First-principles data

## ZrNi5B2 [Immm]
r²SCAN results
average partial charge on zirconium by Bader partitioning: 1.82 e
average partial charge on nickel by Bader partitioning: -0.18 e
average partial charge on boron by Bader partitioning: -0.45 e

## Na₂TeBr₆ [R-3]
r2SCAN+rVV10 results
average partial charge on sodium by Bader partitioning: 0.87 e
average partial charge on tellurium by Bader partitioning: 1.42 e
average partial charge on bromine by Bader partitioning: -0.53 e

## MgNiIr₂ [Cm]
r²SCAN results
average partial charge on magnesium by Bader partitioning: 1.61 e
average partial charge on nickel by Bader partitioning: -0.08 e
average partial charge on iridium by Bader partitioning: -0.76 e

## RbCe2Br8 [P-1]
r2SCAN+U results
average partial charge on rubidium by Bader partitioning: 0.90 e
average partial charge on cerium by Bader partitioning: 2.07 e
average partial charge on bromine by Bader partitioning: -0.63 e

## UOs₃ [Pm-3m]
r²SCAN results
average partial charge on uranium by Bader partitioning: 1.38 e
average partial charge on osmium by Bader partitioning: -0.46 e

## MgNi₅Zn₄ [P4/mmm]
r²SCAN results
average partial charge on magnesium by Bader partitioning: 1.55 e
average partial charge on nickel by Bader partitioning: -0.49 e
average partial charge on zinc by Bader partitioning: 0.22 e

## LiScAs₂O₇ [C2]
r²SCAN results
average partial charge on lithium by Bader partitioning: 0.93 e
average partial charge on scandium by Bader partitioning: 2.19 e
average partial charge on arsenic by Bader partitioning: 2.89 e
average partial charge on oxygen by Bader partitioning: -1.27 e

## Ba2FeSbS5 [Pnma]
r2SCAN+rVV10 results
average partial charge on barium by Bader partitioning: 1.51 e
average partial charge on iron by Bader partitioning: 1.13 e
average partial charge on antimony by Bader partitioning: 1.29 e
average partial charge on sulfur by Bader partitioning: -1.09 e

## KSr₂TaO₅ [Immm]
r²SCAN results
average partial charge on potassium by Bader partitioning: 0.85 e
average partial charge on strontium by Bader partitioning: 1.58 e
average partial charge on tantalum by Bader partitioning: 2.97 e
average partial charge on oxygen by Bader partitioning: -1.40 e

## Rb₃K₃CaBr₈ [R-3m]
r2SCAN+rVV10 results
average partial charge on rubidium by Bader partitioning: 0.84 e
average partial charge on potassium by Bader partitioning: 0.84 e
average partial charge on calcium by Bader partitioning: 1.57 e
average partial charge on bromine by Bader partitioning: -0.83 e

## Y₄IrGe₈ [Pmm2]
r²SCAN results
average partial charge on yttrium by Bader partitioning: 1.67 e
average partial charge on iridium by Bader partitioning: -1.45 e
average partial charge on germanium by Bader partitioning: -0.66 e

## ScAlSe₃ [Pnma]
r2SCAN+rVV10 results
average partial charge on scandium by Bader partitioning: 1.81 e
average partial charge on aluminum by Bader partitioning: 2.23 e
average partial charge on selenium by Bader partitioning: -1.34 e

## Sr₂AuN [Cmcm]
r²SCAN results
average partial charge on strontium by Bader partitioning: 1.39 e
average partial charge on gold by Bader partitioning: -0.86 e
average partial charge on nitrogen by Bader partitioning: -1.92 e

## TaRu₂Pd [P4/mmm]
r²SCAN results
average partial charge on tantalum by Bader partitioning: 1.48 e
average partial charge on ruthenium by Bader partitioning: -0.42 e
average partial charge on palladium by Bader partitioning: -0.65 e

## Na₄LaCe₃S₈ [R-3m]
r²SCAN results
average partial charge on sodium by Bader partitioning: 0.87 e
average partial charge on lanthanum by Bader partitioning: 1.91 e
average partial charge on cerium by Bader partitioning: 1.88 e
average partial charge on sulfur by Bader partitioning: -1.38 e

## Mg2NiIn8 [P4/mmm]
r²SCAN results
average partial charge on magnesium by Bader partitioning: 1.46 e
average partial charge on nickel by Bader partitioning: -0.50 e
average partial charge on indium by Bader partitioning: -0.30 e

## CaNiGe [P21/c]
r²SCAN results
average partial charge on calcium by Bader partitioning: 1.38 e
average partial charge on nickel by Bader partitioning: -0.62 e
average partial charge on germanium by Bader partitioning: -0.76 e

## ZrNiZn [P-62m]
r²SCAN results
average partial charge on zirconium by Bader partitioning: 1.54 e
average partial charge on nickel by Bader partitioning: -1.18 e
average partial charge on zinc by Bader partitioning: -0.36 e

## MnHCO₃ [P2₁/c]
r2SCAN+U+rVV10 results
average partial charge on manganese by Bader partitioning: 1.58 e
average partial charge on hydrogen by Bader partitioning: 0.60 e
average partial charge on carbon by Bader partitioning: 1.75 e
average partial charge on oxygen by Bader partitioning: -1.31 e

## BaAl₂ [P6/mmm]
r²SCAN results
average partial charge on barium by Bader partitioning: 1.23 e
average partial charge on aluminum by Bader partitioning: -0.61 e

## La₆Rh₂In [C2/m]
r²SCAN results
average partial charge on lanthanum by Bader partitioning: 0.85 e
average partial charge on rhodium by Bader partitioning: -1.65 e
average partial charge on indium by Bader partitioning: -1.80 e

## Ti₂Co₂Ga [Immm]
r²SCAN results
average partial charge on titanium by Bader partitioning: 1.32 e
average partial charge on cobalt by Bader partitioning: -1.17 e
average partial charge on gallium by Bader partitioning: -0.29 e

## SrPt₄Ga₂ [P4₂/mnm]
r²SCAN results
average partial charge on strontium by Bader partitioning: 1.41 e
average partial charge on platinum by Bader partitioning: -0.67 e
average partial charge on gallium by Bader partitioning: 0.63 e

## V₂Ru₅Rh [I4/mmm]
r²SCAN results
average partial charge on vanadium by Bader partitioning: 1.21 e
average partial charge on ruthenium by Bader partitioning: -0.37 e
average partial charge on rhodium by Bader partitioning: -0.58 e